DFT results

Q: What does r²SCAN give for PdTi8As4Te8 (R-3m, rhombohedral)?
A: The ρ_calc is 6.38 g cm⁻³, the ΔE vs. competing phases is 20 meV atom⁻¹, the atomisation energy per atom is 4.27 eV/atom and the electronic DOS g(EF) is 0.49 per eV per atom.

Task: estimate the r2SCAN+rVV10 result for SbSe2 (C2/m, monoclinic).
Answer: ρ_calc 5.25 g cm⁻³, ΔE vs. competing phases 24 meV atom⁻¹ and atomisation energy per atom 2.93 eV/atom